We ran r²SCAN + one-dimensional multiphonon theory with HSE06 coupling on a P-for-Si substitution neighboring a C antisite on the Si site in 4H-carborundum (kk configuration on Si sites, total magnetic moment 1 μ_B for q = 0 and 0 μ_B for q = -1) (remark: one charge is never the lowest (negative U); such values missed their lab check badly, and real capture can be far faster) and found that its electron trapping cross-section at room temperature, direct multiphonon mechanism, trap charge 0 before capture is 1.2e-16 cm².